DFT results

## low-density amorphous InGaZnO₄ (5.24 g/cm³), O atom (bonded to 1 Ga and 2 Zn; 3.54 Å from the defect) at interstitial H (charge +1; as a hydroxyl; nearest metals Ga at 2.4 Å, Ga at 2.5 Å, Zn at 2.9 Å, Zn at 3.1 Å and Ga at 3.2 Å)
LAK on r2SCAN geometries results
remark: such values missed their lab check; a learned potential made the glass
nuclear quadrupole coupling constant C_Q of ¹⁷O: -4.57 MHz